First-principles data

## α-TeO2 (space group P41212), (112) surface
DFT-r2SCAN results
specific surface energy: 0.5 J/m²

## cubic Y₁₂Ni₆Pb(4 1 1) slab (space group Im3̄, No. 204), non-spin-polarized
DFT-PBEsol results
specific surface energy: 1.3 J/m²